Computed values

compound & symmetry & system & functional & result \\
\hline
Ti$_{2}$Ta$_{3}$C$_{5}$ & R$\bar{3}$m & neutral tantalum antisite on the titanium site, 40-atom supercell & r2SCAN+SOC & average DOS within approximately ±0.4 eV of the Fermi level 0.285 states/eV per atom \\
ZnMg$_{5}$O$_{6}$ & R32 & nitrogen substituting for oxygen (site 1 of 3), 1 in every 24 substituted & GGA-PBEsol & total spin moment per cell 1 μB; maximum site-projected spin moment 0.585 μB \\
Sr2TiSnO6 & Fm-3m & - & mBEEF & formation energy -2.95 eV/atom \\
VNi7 & Amm2 & - & HSE03 & theoretical energy band gap 0.00 eV \\
BAl$_{3}$Sb$_{2}$As$_{2}$ & Cmm2 & - & r²SCAN & volume 23.4 Å³/atom \\
Ga$_{4}$Se$_{3}$STe$_{2}$ & Cm & - & r²SCAN & formation energy -0.64 eV/atom \\
L12 Cu$_{3}$Au & - & magnesium substituting for copper, 1 in every 24 substituted & HSE & ΔE$_{sub}$ -0.61 eV \\
Na$_{3}$Ba$_{3}$Sb$_{2}$Bi & P$\bar{6}$2m & - & HSE12s & theoretical energy band gap 1.21 eV \\